{"compound": "hydroxyl-terminated m-HfO₂(1̄11) with 2.3 terminal and 2.3 bridging OH groups per nm²", "system": "etch step *Hf + *OH + HF(g) + H2O(g) → *Hf-F + H2O(g) + H2O(g) (HF turning OH into H2O, with H2O as the proton's relay), surface area of 1.31 nm² per cell", "method": "ωB97M-V//r2SCAN+rVV10", "remark": "not checked against measurements", "co-adsorption energy of both molecules before reaction (negative if bound) [eV]": -2.09, "reaction energy (from the separated reactants to the separated products) [eV]": -0.21, "reaction energy (from the separated reactants to the separated products, at the best site found) [eV]": -0.53, "reaction energy (from the separated reactants to the adsorbed products, before desorption) [eV]": -2.70}
{"compound": "step NH₃* + I* → NH₂* + HI* on the Si-terminated (112) facet of the tetragonal phase of MoSi₂", "method": "RPBE//rev-vdW-DF2", "remark": "a lower minimum lies just before the saddle", "activation barrier from the separately adsorbed reactants [eV]": 1.27}
{"compound": "amorphous 1:1:2 indium-gallium-zinc oxide", "system": "O atom (bonded to 1 In, 1 Ga and 2 Zn; to 1 In, 1 Ga and 1 Zn without the defect; 2.67 Å from the defect) at interstitial H (charge +1; as a hydroxyl; nearest metals Zn at 2.2 Å, Zn at 2.4 Å, Zn at 2.5 Å, Ga at 2.5 Å and In at 2.7 Å)", "method": "r²SCAN", "remark": "such values missed their lab check; a learned potential made the glass", "quadrupole coupling C_Q of ¹⁷O [MHz]": 3.35, "field-gradient asymmetry η": 0.79}
{"compound": "amorphous InGaZnO4 (cooled at 270 K/ps)", "system": "nearest metal to an H on metal at an O vacancy holding one H (charge +1)", "method": "r2SCAN ΔSCF", "remark": "not checked against measurements; a learned potential made the glass; without the cell's charged background, about 0.2 eV higher per unit of positive charge; some sites include a lasting rearrangement of the glass", "core-level Ga 2p binding-energy shift (relative to its element's mean in the defect-free film, mean over 14 sites where that is Ga) [eV]": 0.03, "core-level Ga 2p binding-energy shift (relative to its element's mean in the defect-free film, lowest of 14 sites where that is Ga) [eV]": -0.74, "core-level Ga 2p binding-energy shift (relative to its element's mean in the defect-free film, highest of 14 sites where that is Ga) [eV]": 0.70, "core-level Ga 2p binding-energy shift (relative to its element's mean in the defect-free film, mean over the 9 sites where it's bonded to 3 O and 1 H) [eV]": -0.06, "core-level Ga 2p binding-energy shift (relative to its element's mean in the defect-free film, mean over the 4 sites where it's bonded to 4 O and 1 H) [eV]": 0.30, "core-level Zn 2p binding-energy shift (relative to its element's mean in the defect-free film, mean over 8 sites where that is Zn) [eV]": 0.23}
{"compound": "tmeda adsorbed on Co/Si-terminated CoSi(100)", "system": "tmeda: tetramethylethylenediamine", "method": "rev-vdW-DF2", "remark": "this method missed its lab check on binding energies", "harmonic free energy of adsorption at 10 Pa (200 °C) [eV]": -0.42, "harmonic free energy of adsorption at 10 Pa (300 °C) [eV]": -0.11, "harmonic free energy of adsorption at 10 Pa (400 °C) [eV]": 0.20}
{"compound": "diamond cubic Si", "system": "substitutional As impurity neighboring a substitutional C impurity, spin magnetic moments of 0 and 1 μB in charge states +1 and 0, respectively", "method": "HISS", "remark": "the pair isn't bound at some charges; from an extrapolated curve; such values missed their lab check", "relaxation energy (charge 0, from the geometry of charge +1) [eV]": 0.68, "Huang Rhys factor (charge 0, from the geometry of charge +1)": 30}
{"compound": "amorphous Si₃N₄ with 4.3 NH₂ and 4.3 NH per 100 Å² of surface", "system": "reaction N-H* + MoO2Cl2 → N-MoO2Cl* + HCl at a full inhibitor layer of butylamine (bound by BuNH2 → C4H11N*; 1.7 per nm²), A = 1.16 nm² per cell", "method": "HSE06-D3(BJ)//r2SCAN+rVV10", "remark": "not checked against measurements; an unconfirmed saddle; its edge-sharing tetrahedra may be unusually reactive; one patch of a glass that a learned potential made; the slab has a lower form", "transition-state energy (relative to the separated reactants) [eV]": -1.47, "activation barrier (from the adsorbed state) [eV]": 0.49}
{"compound": "gaseous Mo(MeCp)(CO)2⁻", "system": "singlet, anion of: dicarbonyl(methylcyclopentadienyl)molybdenum", "method": "ωB97X-D3(BJ)", "Hirshfeld charge on the Mo atom [e]": 0.26, "Hirshfeld charge on the methylcyclopentadienyl ligand [e]": -0.44, "Hirshfeld charge on each carbonyl ligand [e]": -0.41}
{"compound": "dissociation of adsorbed HCOOH into adsorbed CHOH and O on CO-precovered Ru(0001) (5.9 CO per nm²)", "system": "in-plane cell area 1.02 nm²", "method": "harmonic transition-state theory on r2SCAN+rVV10//rev-vdW-DF2", "remark": "the same calculation in rev-vdW-DF2 missed its lab check on clean surfaces' barriers", "log10 of the forward rate constant in s⁻¹ (200 °C)": 2.7, "log10 of the forward rate constant in s⁻¹ (300 °C)": 4.4, "log10 of the forward rate constant in s⁻¹ (400 °C)": 5.6}
{"compound": "am-In₂O₃", "system": "O atom (neighbours In at 2.09 Å (which has 6 O), In at 2.15 Å (6 O), In at 2.18 Å (6 O), In at 2.32 Å (6 O)), no defects, quench #2", "method": "r²SCAN", "remark": "not checked against measurements; a learned potential made the glass", "initial-state O 1s binding-energy shift (relative to its element's mean in the defect-free film) [eV]": 0.01}
{"compound": "amorphous In-Ga mixed oxide with a molar In-to-Ga ratio of 1:5", "system": "O atom (bonded to 3 Ga at 1.90 to 1.97 Å), no defects, quench #1", "method": "HSE06 on r2SCAN geometries", "remark": "such values missed their lab check; a learned potential made the glass", "quadrupole coupling C_Q of ¹⁷O [MHz]": 6.10}
{"compound": "gas-phase reaction SiCl4(NH2Me) → SiCl4 + MeNH2", "method": "CCSD(T)//PBE0-D3(BJ)", "remark": "not checked against measurements", "bond dissociation enthalpy at 298 K [kJ/mol]": 20.8}
{"compound": "O vacancy near the interface of La-doped HfO2/SiO2 on Si(001)", "system": "0.2 Å into the amorphous HfO2 from interface 2, the first interface of SiO2 with HfO2, total charge 0, reaction: the O vacancy + H2 → 2 H on its cations", "method": "r2SCAN+rVV10 + transition-state theory with a kT/h prefactor", "remark": "one path at one site in one model; the bonds that change differ from those named; not checked against measurements", "log10 of the zero-point-corrected forward rate per second (at 125 °C)": 10.9, "log10 of the zero-point-corrected forward rate per second (at 400 °C)": 12.0, "log10 of the zero-point-corrected reverse rate per second (at 125 °C)": 6.4, "log10 of the zero-point-corrected reverse rate per second (at 400 °C)": 9.3}
{"compound": "thermal ALD of Rh on Rh(211) using CpRh(butadiene) followed by N₂H₄", "system": "doses: 10 Pa for 2 s then 100 Pa for 10 s, with 5 s purges", "method": "a mean-field microkinetic model on rev-vdW-DF2 (worse than guessing on published processes)", "remark": "this model missed its lab check; every site acts as a step edge in the model; the precursor already loosens a ligand as it lands; the model has no sink for the precursor's carbon, so any that stays limits growth; no growth of Rh, with solid C favoured; that may be false, as this functional puts deposition too far uphill", "net Rh growth per cycle (100 °C) [atoms/nm²]": 0.00}
{"compound": "intermetallic LaAu₂", "space_group": "No. 191", "system": "geometry optimized at the r²SCAN level", "method": "HSE06", "remark": "the lattice has imaginary phonons at 295 K in one or more functionals", "mean Fermi velocity [×10⁵ m/s]": 7.34}
{"compound": "NH adsorbed on fluorinated α-Al2O3(0001), with 15.3 bridging F per nm²", "system": "coverage 0.73 per nm², reacted: NHF (with F from the surface, on Al)", "method": "ωB97M-V//r2SCAN+rVV10", "remark": "not checked against measurements; other products may be lower", "reactive adsorption energy from the gas (negative if exothermic) [eV]": -0.40}
{"compound": "alpha-quartz SiO₂", "system": "P incorporated on the O sublattice, spin magnetic moments of 2 and 1 μB in charge states +1 and 0, respectively", "method": "HSE06", "remark": "the spin is unsure; such barriers missed their lab check, and real ones can be far lower", "classical capture barrier from the configuration-coordinate curves (hole capture at charge 0) [eV]": 0.27, "Marcus capture barrier (hole capture at charge 0) [eV]": 0.20}
{"compound": "H at the Ru(0001)/β-Si₃N₄(0001) coincidence interface", "system": "A = 1.58 nm² per solute, coincidence lattice of 25:3 surface meshes, azimuthal rotation 30°, Si₃N₄ strained by 2.6% and 2.6%", "method": "r²SCAN", "remark": "not checked against measurements; an idealized interface, with no sites tried inside the Si3N4; may not be fully relaxed", "free-surface segregation energy from an interstitial site in bulk Ru (negative if bound) (solute on the Ru fracture surface) [eV]": -0.96}
{"compound": "intermetallic NiAl", "space_group": "No. 221", "system": "free-standing (110) nanofilm (thickness 1.21 nm), slab of 6 atomic layers, ordered O adlayer (8.6 atoms/nm²) on the top surface, 300 K, transport along [001]", "method": "RPBE on rescaled r2SCAN geometries", "remark": "not checked against measurements", "ballistic conductance per width [G₀/nm]": 11.6, "ballistic conductance per cross-sectional area [×10¹⁵ S/m²]": 0.725, "ratio to the bulk's ballistic conductance per area": 0.751, "ratio to the bulk's conductivity (at the same constant relaxation time)": 0.554, "ratio to the clean film's ballistic conductance (along the same crystal direction)": 0.745}
{"compound": "an O vacancy near the interface of amorphous SiO2 on amorphous InGaZnO4", "system": "6.4 Å into the amorphous InGaZnO4 from interface 1, total charge +2, reaction: H in the O vacancy + H on a nearby anion → the vacancy + H2", "method": "HSE06 + transition-state theory with a kT/h prefactor", "remark": "one path at one site in one model; the reactants have a lower arrangement; not checked against measurements", "log10 of the zero-point-corrected forward rate per second (at 125 °C)": 1.5, "log10 of the zero-point-corrected forward rate per second (at 400 °C)": 6.4}
{"compound": "substitutional Ir on the Ti site in amorphous TiB₂", "system": "average over sites", "method": "RPBE on r2SCAN geometries", "remark": "not checked against measurements; a learned potential made the glass", "substitution energy (against bulk Ir and bulk Ti) [eV]": 1.25}
{"compound": "rearranged hydroxylated hexagonal La₂O₃(0001) surface with OH groups, after substitution of F for 2.5 OH per nm²", "system": "reaction OH(surface) + HF(g) → F(surface) + H2O(g), surface area of 1.20 nm² per cell", "method": "HSE06//r2SCAN+rVV10", "remark": "not checked against measurements", "mean reaction energy (from zero up to this coverage) [eV]": -0.93, "mean reaction energy (from 0.8 per nm² up to this coverage) [eV]": -0.92}
{"compound": "Mo", "space_group": "No. 229", "system": "Ru diffusing by the vacancy mechanism, occupying the Mo lattice site, associated with a missing Mo atom", "method": "r²SCAN", "Bader charge of Ru (in the lowest state) [e]": -0.82, "magnetic moment of Ru (in the lowest state) [μB]": 0.0, "relaxation volume (in the lowest state) [Å³]": -8.1, "shortest Ru-Mo distance (in the lowest state) [Å]": 2.69}
{"compound": "decomposition of the HCl adsorbate to Cl and H adatoms on silicon-terminated TaSi₂(101̄2)", "method": "r2SCAN+rVV10//rev-vdW-DF2", "remark": "the same calculation in rev-vdW-DF2 missed its lab check", "activation barrier from the adsorbed reactant [eV]": 0.08, "energy of the transition state relative to the gas-phase reactant [eV]": -0.16}